Relaxed structures from a DFT study of these cases:
- N on O's site with added H near the interface of amorphous Al2O3 on amorphous InGaZn4O7
- N on O's site near the interface of amorphous Al2O3 on amorphous InGaZn4O7

They can include metastable forms and reference structures, such as a clean host or a free molecule. Learned potentials proposed many of the starting structures, and made any amorphous part.

A periodic cell (Al52Ga11HIn11NO154Zn44, charge +2), relaxed in r2SCAN:
274
Lattice="11 0 0 0 11 0 0 0 25.5228" pbc="T T T"
O 2.195 0.318 0.036
Zn 3.591 4.396 0.048
Al 3.633 1.351 0.063
Zn 0.563 1.319 0.195
O 5.539 3.896 0.165
O 8.572 7.751 0.182
Al 10.698 4.574 0.36
Zn 2.275 6.957 0.359
Zn 10.531 7.902 0.409
Zn 5.106 8.642 0.385
Ga 6.655 0.501 0.522
O 7.014 9.73 0.592
In 7.569 5.817 0.655
O 3.223 8.834 0.789
Zn 8.624 2.312 1.414
O 2.999 5.598 1.443
O 6.024 7.199 1.44
O 3.97 1.87 1.724
O 10.426 1.559 1.829
O 6.883 1.364 2.133
O 7.768 3.993 2.056
O 0.878 7.605 2.091
In 7.75 8.452 2.13
O 10.855 4.469 2.155
In 5.719 3.195 2.257
Zn 4.465 6.527 2.374
Zn 1.358 5.7 2.57
O 8.716 6.611 2.593
Zn 2.367 8.89 2.604
Zn 10.678 10.896 2.767
O 9.537 9.356 2.985
O 1.665 10.677 3.037
Ga 3.058 0.951 3.053
Zn 0.329 2.768 3.168
O 4.864 4.87 3.299
Zn 10.468 7.654 3.49
In 8.943 4.809 3.634
O 3.796 7.912 3.624
O 6.957 9.596 3.663
O 2.15 2.406 3.834
Zn 6.301 0.637 3.868
O 4.385 10.981 3.872
O 5.491 2.523 4.376
O 1.945 5.451 4.448
Zn 5.272 8.962 4.423
In 3.439 3.833 4.626
Ga 8.646 10.011 4.627
O 10.187 3.358 4.714
O 10.282 0.169 4.795
Zn 5.748 5.726 4.788
O 0.925 8.398 4.842
Zn 2.592 7.291 5.047
Zn 1.069 10.355 5.042
O 9.944 6.326 5.061
O 7.562 4.999 5.274
O 7.671 0.445 5.375
O 6.338 7.36 5.532
In 0.369 4.816 5.739
Zn 4.255 0.446 5.757
Zn 9.403 1.581 5.904
Ga 8.114 6.846 5.9
O 8.88 8.655 5.879
O 4.628 4.669 6.079
O 2.378 0.18 6.228
In 6.424 3.242 6.17
O 5.117 9.724 6.231
In 10.76 7.956 6.552
O 1.785 3.545 6.675
O 3.202 7.724 6.829
Zn 6.661 10.782 6.919
O 5.371 1.447 7.046
Zn 1.447 1.632 6.983
Zn 5.231 8.04 7.133
O 8.174 2.487 7.152
O 0.541 6.148 7.429
Zn 2.701 9.569 7.462
O 10.655 1.463 7.62
O 8.65 6.811 7.744
O 0.722 9.346 7.689
Zn 4.629 5.104 7.959
O 6.186 4.017 8.233
Zn 2.277 6.803 8.227
Zn 4.167 1.209 8.541
Zn 9.646 2.877 8.543
Ga 1.909 3.825 8.518
O 5.549 6.766 8.52
O 6.866 9.776 8.55
Zn 10.968 10.823 8.637
Zn 6.932 2.298 8.741
Zn 7.243 5.606 8.823
Zn 10.183 5.696 8.891
O 3.791 10.316 8.916
O 2.532 2.141 8.954
O 3.063 5.117 9.11
In 8.362 8.456 9.085
O 0.331 4 9.421
O 8.724 4.471 9.389
O 9.444 10.114 9.792
O 5.623 1.387 9.929
O 2.416 7.697 9.89
Zn 5.615 10.243 9.966
O 8.482 2.047 10.085
O 10.38 7.147 10.184
O 1.099 10.985 10.241
Zn 5.462 7.357 10.344
O 7.469 7.119 10.447
In 2.795 9.631 10.685
Ga 8.571 0.404 10.833
In 2.04 1.713 10.989
Ga 1.021 7.286 10.982
Ga 8.354 3.67 11.131
Zn 3.396 5.204 11.119
O 4.772 8.934 11.238
Ga 5.365 2.474 11.371
O 6.537 3.918 11.436
Zn 0.327 4.411 11.374
Zn 10.78 10.041 11.421
O 3.693 3.259 11.604
O 7.061 10.58 11.563
Zn 8.983 6.936 11.672
O 3.312 0.319 11.876
O 9.519 4.952 11.866
O 4.861 6.212 11.91
O 1.626 5.797 11.987
O 1.138 8.811 12.004
H 6.525 0.254 12.079
O 0.648 2.685 12.183
O 9.712 0.409 12.256
Zn 6.449 5.468 12.619
O 9.351 8.594 12.653
O 5.679 1.344 12.927
O 8.345 2.595 12.916
Zn 4.709 7.928 12.968
Ga 10.108 2.011 13.202
Zn 7.836 9.582 13.156
Al 4.068 0.54 13.425
Zn 4.106 3.498 13.633
O 7.848 6.125 13.713
Zn 0 8.611 13.658
Zn 9.565 5.246 13.81
O 2.97 7.553 13.826
Al 1.875 6.14 13.916
O 0.091 6.677 14.128
O 6.363 8.381 14.104
Ga 7.021 2.209 14.166
Zn 1.555 2.62 14.165
O 2.555 4.494 14.184
O 3.292 1.798 14.285
O 0.21 1.196 14.387
O 10.403 3.672 14.4
O 4.213 9.994 14.362
O 7.21 10.736 14.617
N 5.777 3.618 14.662
O 1.228 9.596 14.836
Al 7.548 7.33 15.007
Al 2.852 8.892 14.959
Al 5.8 9.786 15.28
Al 0.363 10.974 15.565
O 7.861 1.884 15.834
O 9.113 7.766 15.832
O 1.684 6.112 15.88
O 5.061 3.171 15.984
O 4.278 5.62 15.998
Al 0.031 6.796 15.973
O 9.707 10.39 15.973
Al 8.141 0.182 16.053
Al 10.707 3.774 16.103
Al 2.708 4.64 16.06
O 1.451 3.287 16.209
Al 5.928 4.871 16.158
O 6.704 6.467 16.238
O 5.372 0.124 16.563
O 10.107 5.416 16.582
O 3.221 8.375 16.595
O 6.514 8.934 16.7
O 0.947 0.571 17.025
O 7.451 4.231 17.018
Al 9.724 8.953 17.016
Al 4.966 1.746 17.095
O 0.332 8.207 17.078
O 9.864 2.893 17.293
Al 1.665 2.031 17.487
Al 3.589 6.492 17.451
Al 7.993 2.574 17.556
Al 8.657 5.345 17.641
O 7.753 0.023 17.786
O 3.363 1.589 17.85
Al 6.464 7.47 17.821
Al 1.937 8.629 17.846
O 3.014 4.718 17.851
Al 6.122 10.24 18.019
O 6.204 2.374 18.223
O 5.101 6.466 18.425
O 7.849 6.621 18.563
O 2.481 7.186 18.642
O 9.471 9.426 18.698
O 2.26 10.058 18.799
O 1.141 2.924 18.908
O 8.799 1.917 19.132
Al 10.242 3.053 19.142
O 5.923 8.793 19.058
Al 3.358 0.386 19.212
O 9.236 4.581 19.172
O 5.121 0.162 19.316
Al 8.956 0.153 19.283
Al 2.519 4.179 19.449
Al 5.773 3.11 19.752
O 3.962 3.125 20.071
O 6.505 4.699 20.087
O 1.168 5.278 20.072
Al 5.231 5.926 20.115
O 0.762 8.419 20.102
Al 10.03 8.51 20.088
Al 8.218 5.628 20.207
O 10.693 0.254 20.255
Al 2.053 6.951 20.348
Al 1.218 10.156 20.396
O 9.362 7.003 20.5
O 3.596 5.591 20.634
Al 5.029 8.651 20.591
O 7.755 10.791 20.576
O 2.473 0.447 20.762
Al 6.114 0.363 20.897
O 10.595 3.008 20.958
O 3.305 8.346 20.989
O 5.9 2.083 21.169
O 5.876 7.177 21.195
Al 0.619 4.349 21.44
Al 10.769 1.407 21.692
O 9.556 9.199 21.667
O 5.291 9.998 21.665
Al 4.222 2.656 21.847
O 2.243 3.736 22.059
O 8.396 5.557 22.063
O 1.844 6.633 22.147
Al 9.049 7.303 22.224
Al 8.411 10.475 22.247
O 0.977 10.073 22.337
O 9.246 1.122 22.527
Al 3.312 5.344 22.523
Al 2.374 0.32 22.567
O 3.97 1.157 22.771
O 4.737 4.101 22.807
Al 2.978 8.08 22.763
O 6.843 0.326 22.997
O 1.089 1.605 22.958
O 10.821 4.799 22.973
O 7.645 7.959 23.012
Al 5.988 7.235 23.099
O 4.223 6.844 23.163
O 10.456 7.498 23.303
O 7.576 3.38 23.401
Al 8.988 4.567 23.357
Al 10.637 9.323 23.374
Al 5.076 10.576 23.401
O 3.265 9.857 23.502
Al 7.912 1.659 23.557
Al 0.836 6.35 23.671
Al 1.668 3.257 23.795
O 8.98 9.953 23.914
Al 6.061 4.221 23.994
O 2.301 5.092 24.097
O 5.765 8.877 24.103
O 6.544 5.889 24.214
O 1.947 7.871 24.236
Al 7.715 8.897 24.571
O 3.048 2.738 24.773
Al 2.138 9.579 25.026
O 5.059 0.416 25.099
O 0.415 3.155 25.123
O 9.092 4.73 25.138
O 0.315 9.557 25.088
O 8.025 1.474 25.284
O 0.362 6.139 25.441

A periodic cell (Al52Ga11HIn11NO154Zn44, charge +2), relaxed in r2SCAN:
274
Lattice="11 0 0 0 11 0 0 0 25.5228" pbc="T T T"
O 2.211 0.34 0.036
Zn 3.618 4.421 0.048
Al 3.652 1.371 0.068
Zn 0.585 1.343 0.235
O 5.574 3.935 0.165
O 8.585 7.758 0.178
Al 10.72 4.59 0.366
Zn 2.276 6.991 0.392
Zn 10.543 7.911 0.413
Zn 5.118 8.653 0.389
Ga 6.675 0.515 0.52
In 7.58 5.819 0.65
O 7.03 9.743 0.6
O 3.236 8.854 0.802
Zn 8.644 2.329 1.423
O 3.016 5.61 1.448
O 6.043 7.204 1.433
O 3.982 1.901 1.723
O 10.437 1.569 1.851
O 6.9 1.385 2.13
O 7.777 4.006 2.069
O 0.892 7.617 2.07
In 7.764 8.458 2.138
O 10.868 4.489 2.156
In 5.724 3.206 2.274
Zn 4.489 6.53 2.377
Zn 1.372 5.715 2.579
O 8.75 6.626 2.589
Zn 2.369 8.907 2.638
Zn 10.714 10.914 2.826
Ga 3.061 0.961 3.049
O 9.543 9.376 2.997
O 1.679 10.691 3.06
Zn 0.34 2.798 3.178
O 4.901 4.885 3.325
Zn 10.484 7.67 3.486
O 3.806 7.903 3.625
In 8.944 4.835 3.654
O 6.96 9.567 3.69
Zn 6.347 0.598 3.828
O 2.166 2.437 3.814
O 4.426 10.974 3.793
O 5.455 2.493 4.413
Zn 5.237 8.99 4.44
O 1.943 5.466 4.454
In 3.439 3.864 4.627
Ga 8.664 10.002 4.648
O 10.197 3.384 4.72
O 10.293 0.17 4.829
Zn 5.741 5.785 4.837
O 0.954 8.384 4.798
O 9.945 6.335 5.085
Zn 2.624 7.288 5.071
Zn 1.072 10.347 5.184
O 7.556 5.025 5.287
O 7.667 0.43 5.375
Zn 4.352 0.634 5.638
O 6.36 7.404 5.597
In 0.363 4.856 5.763
Zn 9.419 1.601 5.901
O 8.917 8.656 5.902
Ga 8.129 6.864 5.966
O 2.491 0.337 6.14
O 4.634 4.679 6.085
In 6.441 3.27 6.175
O 4.966 9.774 6.223
In 10.804 7.986 6.544
O 1.802 3.621 6.685
O 3.263 7.696 6.842
Zn 1.487 1.697 6.934
Zn 6.622 10.756 6.889
O 5.438 1.458 7.071
O 8.195 2.503 7.141
Zn 5.378 8.128 7.235
Zn 2.955 9.642 7.267
O 0.864 9.534 7.378
O 0.519 6.204 7.48
O 10.705 1.527 7.589
O 8.623 6.812 7.813
Zn 4.617 5.114 7.959
O 6.173 4.007 8.239
Zn 2.298 6.857 8.24
O 6.74 9.527 8.378
Zn 4.187 1.217 8.525
Zn 9.655 2.88 8.543
Ga 1.908 3.868 8.53
Zn 0.031 10.829 8.509
O 5.525 6.736 8.562
Zn 6.939 2.295 8.733
O 2.573 2.191 8.946
Zn 7.226 5.583 8.859
Zn 10.124 5.732 8.927
O 3.844 10.322 8.902
O 3.054 5.165 9.137
In 8.307 8.452 9.238
O 0.33 4.038 9.427
O 8.713 4.427 9.411
O 9.551 10.108 9.637
O 5.649 1.329 9.916
O 2.185 7.779 9.886
Zn 5.655 10.195 9.961
O 1.16 0.004 10.147
O 8.503 1.981 10.076
O 10.21 7.143 10.323
Zn 5.438 7.287 10.386
O 7.412 7.019 10.511
In 2.801 9.635 10.61
Ga 8.526 0.288 10.736
In 2.075 1.729 10.962
Ga 0.884 7.293 11.045
Ga 8.338 3.593 11.133
Zn 3.365 5.153 11.127
O 4.686 8.863 11.223
O 7.225 10.114 11.163
Zn 10.881 10.183 11.329
Ga 5.375 2.359 11.385
O 6.516 3.824 11.415
Zn 0.293 4.365 11.378
O 3.691 3.204 11.603
Zn 8.832 6.85 11.822
O 3.227 0.267 11.91
O 9.494 4.868 11.894
O 1.583 5.789 11.988
O 4.806 6.148 11.96
O 0.596 2.602 12.149
O 0.895 8.787 12.107
O 9.607 0.254 12.243
Zn 6.353 5.308 12.644
O 8.315 2.511 12.93
Zn 4.692 7.924 12.946
O 5.586 1.336 12.973
Zn 7.567 9.662 12.975
Ga 10.054 1.881 13.163
O 8.861 8.228 13.31
Al 4.01 0.515 13.442
Zn 4.087 3.421 13.625
Zn 10.744 8.554 13.701
Zn 9.52 5.092 13.833
O 7.755 5.876 13.764
Al 1.809 6.111 13.882
O 3.001 7.468 13.896
Zn 1.483 2.56 14.14
O 0.05 6.593 14.144
O 6.26 8.371 14.114
Ga 6.967 2.07 14.159
O 2.556 4.49 14.19
O 0.184 1.073 14.323
O 3.231 1.778 14.317
O 10.429 3.556 14.406
O 4.135 9.986 14.404
O 7.139 10.784 14.573
N 5.774 3.61 14.658
Al 7.714 7.377 14.782
O 1.135 9.48 14.855
Al 2.787 8.864 14.965
H 4.221 6.339 15.124
Al 5.763 9.783 15.267
Al 0.31 10.896 15.55
O 7.843 1.854 15.839
O 4.29 5.727 15.878
O 1.695 6.118 15.896
O 9.185 7.641 15.939
O 5.02 3.292 16.016
Al 2.625 4.603 16.039
Al 0.008 6.778 15.995
O 9.647 10.324 15.973
Al 8.081 0.134 16.054
Al 10.688 3.693 16.111
Al 6.127 4.884 16.06
O 6.741 6.546 16.107
O 1.438 3.239 16.205
O 5.366 0.164 16.564
O 10.177 5.335 16.604
O 3.206 8.339 16.604
O 6.591 9.024 16.688
O 0.935 0.521 16.986
O 7.543 4.238 16.974
Al 4.957 1.797 17.085
O 0.34 8.184 17.139
Al 9.724 8.913 17.055
O 9.877 2.801 17.313
Al 1.648 1.975 17.477
Al 3.552 6.548 17.45
Al 8.003 2.534 17.558
Al 8.715 5.374 17.631
Al 6.497 7.494 17.725
O 7.748 0.098 17.815
O 3.358 1.597 17.845
O 3.084 4.749 17.769
Al 1.92 8.645 17.889
Al 6.124 10.284 18.027
O 6.205 2.424 18.201
O 5.127 6.455 18.317
O 7.854 6.634 18.518
O 2.494 7.201 18.668
O 9.461 9.457 18.71
O 2.289 10.085 18.804
O 1.164 2.941 18.87
O 5.875 8.798 19.002
Al 3.385 0.414 19.226
O 8.777 1.96 19.193
Al 10.246 3.06 19.152
O 9.274 4.61 19.163
O 5.144 0.196 19.335
Al 8.955 0.187 19.299
Al 2.548 4.188 19.385
Al 5.794 3.139 19.746
O 3.977 3.155 20.035
Al 5.264 5.97 20.049
O 6.53 4.733 20.057
O 1.218 5.274 20.057
O 0.78 8.447 20.089
Al 10.046 8.548 20.091
O 10.71 0.278 20.248
Al 8.236 5.65 20.192
Al 2.09 6.958 20.365
Al 1.238 10.181 20.406
O 9.348 7.047 20.477
O 3.639 5.628 20.603
Al 5.04 8.684 20.576
O 7.763 10.797 20.589
O 2.486 0.479 20.764
Al 6.134 0.398 20.932
O 10.642 3.015 20.95
O 3.317 8.373 20.992
O 5.905 2.122 21.165
O 5.9 7.207 21.155
Al 0.677 4.346 21.434
Al 10.792 1.419 21.699
O 9.588 9.225 21.675
O 5.306 10.014 21.668
Al 4.208 2.694 21.837
O 8.443 5.568 22.048
O 2.305 3.735 22.054
O 1.873 6.636 22.144
Al 9.072 7.317 22.215
O 0.994 10.102 22.334
Al 8.427 10.486 22.256
O 9.266 1.135 22.528
Al 3.356 5.364 22.514
Al 2.393 0.346 22.575
O 3.991 1.18 22.759
O 4.769 4.128 22.794
Al 3.007 8.103 22.769
O 6.854 0.356 22.985
O 1.111 1.632 22.959
O 10.867 4.793 22.965
O 7.667 7.985 22.993
O 4.256 6.868 23.142
Al 6.016 7.256 23.077
O 10.487 7.505 23.286
O 7.605 3.4 23.391
Al 9.024 4.58 23.35
Al 10.656 9.336 23.375
Al 5.09 10.594 23.405
O 3.282 9.879 23.506
Al 7.934 1.68 23.558
Al 0.871 6.36 23.673
Al 1.695 3.278 23.804
O 8.993 9.966 23.92
Al 6.088 4.243 23.984
O 2.333 5.106 24.086
O 5.789 8.894 24.103
O 6.577 5.912 24.19
O 1.979 7.88 24.236
Al 7.729 8.905 24.574
O 3.085 2.759 24.766
Al 2.156 9.595 25.036
O 5.077 0.435 25.098
O 0.45 3.173 25.139
O 9.117 4.741 25.132
O 0.335 9.561 25.081
O 8.04 1.494 25.284
O 0.383 6.15 25.432

A periodic cell (Al52Ga11HIn11NO154Zn44, charge +2), relaxed in r2SCAN:
274
Lattice="11 0 0 0 11 0 0 0 25.5228" pbc="T T T"
O 2.215 0.334 0.014
Al 3.659 1.362 0.063
Zn 3.623 4.418 0.055
Zn 0.591 1.336 0.243
O 5.582 3.939 0.167
O 8.588 7.746 0.172
Al 10.721 4.585 0.364
Zn 2.272 6.988 0.399
Zn 10.543 7.902 0.427
Zn 5.12 8.64 0.395
Ga 6.679 0.506 0.527
O 7.04 9.736 0.6
In 7.582 5.809 0.658
O 3.238 8.847 0.803
Zn 8.646 2.321 1.425
O 3.017 5.606 1.449
O 6.043 7.195 1.433
O 3.987 1.891 1.719
O 10.44 1.562 1.849
O 6.904 1.378 2.133
O 7.779 3.997 2.072
O 0.893 7.611 2.071
In 7.766 8.449 2.14
O 10.871 4.483 2.152
In 5.726 3.2 2.283
Zn 4.489 6.525 2.385
Zn 1.372 5.707 2.582
O 8.747 6.614 2.578
Zn 2.37 8.904 2.646
Zn 10.72 10.906 2.829
O 9.546 9.368 2.993
Ga 3.065 0.959 3.051
O 1.683 10.691 3.052
Zn 0.342 2.794 3.179
O 4.899 4.88 3.329
Zn 10.49 7.668 3.494
O 3.807 7.901 3.627
In 8.943 4.832 3.658
O 6.961 9.563 3.687
Zn 6.347 0.597 3.835
O 2.17 2.438 3.808
O 4.428 10.972 3.797
O 5.461 2.491 4.414
Zn 5.241 8.985 4.449
O 1.944 5.467 4.455
In 3.434 3.862 4.638
Ga 8.664 9.999 4.645
O 10.198 3.382 4.718
O 10.292 0.166 4.824
Zn 5.737 5.784 4.842
O 0.955 8.384 4.798
O 9.946 6.332 5.078
Zn 2.625 7.289 5.077
Zn 1.066 10.344 5.203
O 7.556 5.029 5.288
O 7.667 0.424 5.377
Zn 4.352 0.628 5.644
O 6.355 7.404 5.601
In 0.363 4.855 5.763
Zn 9.42 1.598 5.902
O 8.918 8.65 5.893
Ga 8.124 6.864 5.97
O 2.493 0.336 6.144
O 4.635 4.678 6.089
In 6.441 3.27 6.179
O 4.967 9.774 6.227
In 10.801 7.984 6.547
O 1.809 3.622 6.677
O 3.261 7.699 6.846
Zn 1.496 1.697 6.947
Zn 6.623 10.756 6.896
O 5.438 1.456 7.073
O 8.194 2.503 7.137
Zn 5.379 8.132 7.246
Zn 2.953 9.642 7.282
O 0.857 9.543 7.363
O 0.518 6.205 7.477
O 10.706 1.53 7.581
O 8.62 6.82 7.814
Zn 4.618 5.117 7.966
O 6.174 4.01 8.238
Zn 2.298 6.86 8.246
O 6.735 9.522 8.379
Zn 4.189 1.21 8.532
Zn 9.656 2.883 8.537
Ga 1.909 3.871 8.524
Zn 0.032 10.834 8.507
O 5.521 6.74 8.574
Zn 6.937 2.297 8.735
O 2.573 2.192 8.934
Zn 7.221 5.589 8.869
Zn 10.121 5.737 8.927
O 3.843 10.316 8.918
O 3.049 5.168 9.134
In 8.305 8.458 9.251
O 0.326 4.037 9.413
O 8.71 4.432 9.405
O 9.546 10.123 9.627
O 5.649 1.33 9.919
O 2.18 7.791 9.885
Zn 5.647 10.188 9.972
O 1.17 0.009 10.136
O 8.502 1.985 10.068
O 10.203 7.156 10.313
Zn 5.426 7.303 10.398
O 7.405 7.019 10.521
In 2.805 9.632 10.641
Ga 8.523 0.298 10.738
In 2.075 1.734 10.957
Ga 0.88 7.301 11.046
Ga 8.338 3.597 11.127
Zn 3.346 5.158 11.132
O 7.234 10.103 11.147
O 4.69 8.865 11.263
Zn 10.875 10.204 11.309
Ga 5.368 2.373 11.38
O 6.515 3.833 11.4
Zn 0.294 4.37 11.368
O 3.684 3.209 11.595
Zn 8.839 6.858 11.819
O 3.224 0.278 11.917
O 9.493 4.877 11.882
O 1.568 5.791 11.971
O 4.797 6.142 11.952
O 0.592 2.609 12.139
O 0.868 8.807 12.09
O 9.608 0.267 12.24
Zn 6.367 5.334 12.609
O 8.315 2.514 12.905
O 5.587 1.353 12.966
Zn 4.657 7.866 13
Zn 7.528 9.64 12.959
Ga 10.058 1.895 13.157
O 8.852 8.232 13.32
Al 4.016 0.527 13.446
Zn 4.077 3.449 13.626
Zn 10.75 8.567 13.694
Zn 9.54 5.114 13.817
O 7.75 5.872 13.766
O 2.888 7.556 13.792
Al 1.818 6.129 13.891
Ga 6.966 2.105 14.133
Zn 1.492 2.585 14.135
O 0.033 6.598 14.126
O 6.255 8.365 14.131
O 2.515 4.48 14.16
O 0.186 1.096 14.327
O 3.238 1.788 14.324
O 10.389 3.546 14.404
O 4.14 10.004 14.414
O 7.118 10.786 14.543
N 5.781 3.623 14.648
Al 7.728 7.382 14.768
Al 2.775 8.875 14.944
O 1.116 9.5 14.868
Al 5.763 9.776 15.268
Al 0.303 10.918 15.553
O 7.817 1.864 15.827
Al 5.874 5.042 15.931
O 4.234 5.704 15.889
O 1.671 6.126 15.876
O 9.198 7.634 15.947
Al 8.062 0.12 16.007
O 5.048 3.252 15.991
Al 2.679 4.646 16.021
Al 0.002 6.78 15.977
O 9.635 10.331 15.968
Al 10.681 3.661 16.102
O 6.777 6.56 16.118
O 1.437 3.261 16.202
O 5.386 0.156 16.584
O 10.147 5.316 16.561
O 3.209 8.374 16.581
O 6.705 9.086 16.697
O 0.897 0.556 17.001
Al 9.734 8.92 17.047
Al 4.95 1.797 17.058
O 7.386 4.287 17.156
O 0.339 8.177 17.151
O 9.802 2.82 17.314
Al 3.587 6.54 17.379
Al 1.663 1.994 17.464
Al 8.012 2.295 17.625
Al 8.764 5.417 17.638
Al 6.524 7.525 17.72
O 7.787 0.239 17.808
O 3.364 1.588 17.841
O 3.054 4.731 17.796
Al 1.944 8.636 17.868
H 6.872 4.389 17.985
Al 6.162 10.323 18.045
O 6.194 2.4 18.224
O 5.15 6.487 18.309
O 7.868 6.642 18.527
O 2.533 7.194 18.641
O 9.443 9.464 18.707
O 2.293 10.081 18.798
O 1.14 2.933 18.864
O 5.915 8.822 18.993
Al 3.392 0.407 19.227
Al 10.255 3.076 19.161
O 9.285 4.629 19.162
O 8.82 1.953 19.269
O 5.157 0.199 19.359
Al 9.012 0.18 19.352
Al 2.53 4.18 19.384
Al 5.739 3.088 19.773
O 6.514 4.697 19.956
Al 5.254 5.962 20.019
O 3.943 3.115 20.057
O 1.212 5.271 20.06
O 0.791 8.435 20.082
Al 10.06 8.546 20.082
Al 8.248 5.664 20.196
O 10.729 0.261 20.265
Al 2.107 6.949 20.339
Al 1.262 10.161 20.407
O 9.368 7.045 20.476
O 3.644 5.606 20.599
Al 5.058 8.672 20.562
O 7.768 10.789 20.589
O 2.5 0.461 20.772
Al 6.141 0.386 20.97
O 10.652 3.022 20.962
O 3.332 8.362 20.977
O 5.918 7.182 21.13
O 5.894 2.111 21.199
Al 0.682 4.355 21.447
Al 10.8 1.423 21.706
O 9.597 9.22 21.668
O 5.318 9.985 21.678
Al 4.179 2.682 21.866
O 8.431 5.567 22.036
O 2.306 3.725 22.065
O 1.883 6.63 22.132
Al 9.081 7.323 22.211
O 1.011 10.076 22.339
Al 8.435 10.472 22.261
O 9.271 1.127 22.526
Al 3.362 5.362 22.513
Al 2.396 0.327 22.584
O 3.989 1.162 22.778
O 4.771 4.122 22.794
Al 3.01 8.095 22.758
O 6.859 0.346 22.978
O 1.117 1.619 22.962
O 10.86 4.804 22.966
O 7.67 7.99 22.979
O 4.267 6.865 23.127
Al 6.025 7.247 23.07
Al 9.018 4.585 23.349
O 10.491 7.501 23.282
O 7.607 3.395 23.385
Al 10.667 9.326 23.381
Al 5.091 10.568 23.416
O 3.293 9.859 23.506
Al 7.937 1.675 23.556
Al 0.878 6.36 23.673
Al 1.702 3.271 23.813
O 9.002 9.956 23.92
Al 6.091 4.239 23.986
O 2.338 5.103 24.084
O 5.798 8.879 24.11
O 6.59 5.905 24.179
O 1.987 7.868 24.231
Al 7.735 8.895 24.576
O 3.098 2.757 24.766
Al 2.162 9.582 25.035
O 5.084 0.42 25.1
O 0.454 3.167 25.137
O 9.117 4.735 25.13
O 0.342 9.547 25.086
O 8.038 1.488 25.281
O 0.385 6.146 25.43
